Simulation summary

Crystal, Space group, Theory, Result
NaGaSe₂, #122, HSE, calculated band gap 2.81 eV
antimony telluride, #62, r2SCAN+rVV10, net magnetic moment 0.00 μB/atom